DFT results

ordered K1.5Li0.5O (Pn-3m), at 12 GPa by DFT (r2SCAN) => calculated E_g 2.66 eV
HAlO2 (Cmc21), +1.6% biaxial strain in the (010) plane by PBE+D3(BJ) => calculated E_g 5.39 eV